Calculated properties

At the vdW-DF-C09 level, a sheet of Hf2ZrSe6 [C2/m] (2 layers) shows a computed smallest direct gap of 0.544 eV.

According to DFT-PBEsol, Ga4AlAs5 (010) [Cm, no. 8] (6.0 Å thick) has a computed smallest direct gap of 0.690 eV. Experiment gives Al0.2Ga0.8As (alloy, F-43m) a band gap of 1.7 eV (film, host layers of quantum well solar cell).

At the DFT (LDA) level, germanium at the indium position (site 2 of 2) in InGa2N3 [P3m1, no. 156] (sublattice concentration 1/6) (remark: doubtful: it includes the strain energy of another functional's geometry) shows a substitution energy of -0.38 eV.

According to DFT-PBEsol, Al4HfZrC5 [R3m, no. 160] has a density of states within about 0.4 eV of the Fermi level of 0.167 states/eV per atom.

At the PBEsol+D3(BJ) level, tellurium at the phosphorus position in Ga2NP [P3m1, no. 156] (sublattice concentration 1/9) (remark: doubtful: it includes the strain energy of another functional's geometry) shows a substitution energy of 1.28 eV.

At the MACE-MPA-0 (machine-learned potential) level, GaAlO3 (10-11) [R-3, no. 148] (16.3 Å thick) shows a surface energy of 1.62 J/m².

According to WC, Pt6CoIrSi8 [Cm, no. 8] has a density of states within about 0.4 eV of the Fermi level of 0.248 states/eV per atom.

According to DFT-PBEsol, TiAl (110) [Pmmm, no. 47] (4.7 Å thick) has a density of states within about 0.2 eV of the Fermi level of 1.333 states/eV per atom.

According to DFT-PBE, the (010) surface of MgV2O6 [C2/m] (6.9 Å film) has a surface energy of 0.35 J/m².

At the DFT-PBEsol level, CaF2-type PtAl2 (110) (10.4 Å thick) shows a mean distance to the nearest neighbour of 2.509 Å, a distance between the film's outermost nuclei of 8.163 Å and a shortest distance between two atoms of 2.496 Å.

At the PET-OMAD-S+D3(BJ) (machine-learned potential) level, In3Se2S [Cm, no. 8] shows a volume of 26.4 Å³ per atom.

According to PBE+rVV10L, a neutral vacant germanium site (site 4 of 4) in Ge6TeSe5 [Cm, no. 8] (36 atoms per supercell, pure elements as reference) (remark: doubtful: it includes the strain energy of another functional's geometry) has a formation energy of 0.59 eV.

At the HSE06@PBE level, cubic CdTe (110) (9.4 Å thick) shows an ionization energy of 5.74 eV. Experimentally, it has an ionisation energy of 5.78 eV ((110) face, photothreshold).

At the DFT-PBEsol level, PbSbS2Br (100) [C2/m, no. 12] (20.5 Å thick) shows a surface energy of 0.27 J/m².

According to DFT-PBEsol, iron at the molybdenum position (next to 3 S, 2 Se and 1 Te) in a sheet of Mo2S2SeTe (25% Fe substitution) has a height between the outermost atoms of 3.429 Å, a mean distance from the doped site to its 6 nearest neighbours of 2.412 Å and a change in area per atom of -0.314 %.

According to DFT (LDA), WAu3 [Fm-3m, no. 225] (remark: doubtful: it includes the strain energy of another functional's geometry) has an energy of mixing from W and Au in the Im-3m structure of 469.2 meV/atom.

At the DFT-PBEsol level, iron at the cobalt position in CoB [Pnma, no. 62] (sublattice concentration 1/16) shows a lattice constant a of 5.083 Å, a lattice constant b of 3.052 Å, a lattice constant c of 3.881 Å, a mean distance from the doped site to its 7 nearest neighbours of 2.080 Å and a change in volume per atom of 0.099 %.

According to revPBE, In3Ga2P5 [Imm2] has an electron effective mass of 0.07 electron masses.

At the WC level, Sn3Ge5 [P-43m, no. 215] shows a density of states within about 0.4 eV of the Fermi level of 0.099 states/eV per atom.

According to LAK, a neutral sulfur-on-antimony antisite in CoSbS [P2_13, no. 198] (supercell of 24 atoms) has a computed widest gap near the Fermi level of 0.796 eV and a computed gap between filled and empty levels of 0.000 eV. As measured, undoped CoSbS (phase not stated) has a band gap of 0.69 eV (from high-temperature resistivity, resistivity Arrhenius fit).

At the DFT-PBEsol level, a neutral vacant oxygen site (site 1 of 3) in Ta2O5 [Cmmm, no. 65] (supercell of 28 atoms) shows a mean outward shift of the defect site's first shell of neighbours of 0.056 Å and a largest shift of a host atom of 0.215 Å.

At the optB88-vdW level, a neutral Mo-on-W antisite in WMoO4 [P-6m2] (24-atom cell, from the pure elements) (remark: doubtful: it includes the strain energy of another functional's geometry) shows a formation energy of -0.06 eV.

According to DFT-PBE, trigonal Te (0001) [P3_121, no. 152] (6.0 Å thick) has a surface energy of 0.17 J/m².

According to DFT-PBEsol, Pb2TeS [P4/mmm, no. 123] (remark: doubtful: the cell and its end members may not have kept one structure) has an energy of mixing from PbS and PbTe in the Fm-3m structure of 90.71 meV/atom.

At the DFT-r2SCAN level, GeSiCSn (11-20) [P3m1, no. 156] (7.5 Å thick) shows an ionization energy of 4.73 eV.

According to DFT-PBEsol, Ca2GeSn3O6 [Cm] (remark: doubtful) has an electron effective mass of 0.76 electron masses.

At the r2SCAN+rVV10 level, a neutral vacant carbon site in Ti3CN2 [P-3m1, no. 164] (supercell of 48 atoms) shows a density of states within about 0.4 eV of the Fermi level of 0.347 states/eV per atom.

According to DFT-PBE, an isolated sheet of Pb2SeS has an electron effective mass of 0.15 electron masses.

According to DFT-PBE, an isolated sheet of HfZrS2Te2 has a work function of 4.92 eV.

According to HSE06@PBE, Cs2KRbS6 (010) [Cm, no. 8] (7.6 Å thick) has a computed smallest direct gap of 2.752 eV.

At the DFT-PBE level, tantalum at the hafnium position (site 3 of 4) in Hf4S2Se3Te3 [P3m1, no. 156] (sublattice concentration 1/12) (remark: doubtful) shows a density of states within about 0.4 eV of the Fermi level of 0.206 states/eV per atom.

According to DFT-r2SCAN, Fe3CoB2 (110) [Fmm2, no. 42] (7.2 Å thick) has a density of states within about 0.2 eV of the Fermi level of 0.524 states/eV per atom, a spin polarisation near the Fermi level of -51.74 % and a largest spin moment on one atom of 2.839 μB.